First-principles data

RPBE on rescaled r²SCAN geometries predicts that the F interstitial in Mo3Al in #223 (at 1 bar F2, assuming no compound formation) (remark: not checked against measurements) has a log₁₀ solubility of F (F/host atomic ratio) at 100 °C of -26.3, a log₁₀ solubility of F (F/host atomic ratio) at 400 °C of -16.4 and a log₁₀ solubility of F (F/host atomic ratio) at 800 °C of -11.7.
RPBE on rescaled r²SCAN geometries predicts that the F interstitial in Ta2N in #162 (at 1 bar F2, assuming no compound formation) (remark: not checked against measurements) has a log₁₀ solubility of F (F/host atomic ratio) at 100 °C of -9.7, a log₁₀ solubility of F (F/host atomic ratio) at 400 °C of -7.6 and a log₁₀ solubility of F (F/host atomic ratio) at 800 °C of -6.5.